When Ag (Fm-3m) is calculated with r2SCAN, the DOS within ~0.2 eV of EF is 0.258 states/eV per atom and the mean magnitude of the group velocity on the Fermi surface is 14.68 10⁵ m/s.